C$_{26}$H$_{36}$Al$_{2}$Cl$_{6}$N$_{2}$ in P$\bar{1}$ / r²SCAN + spin-orbit coupling / VB spin splitting: 0.00 meV / spin-splitting parameter α of the valence band: 0.00 eV Å / SOC-induced conduction-band spin splitting: 0.00 meV / k-linear conduction-band spin-splitting coefficient: 0.00 eV Å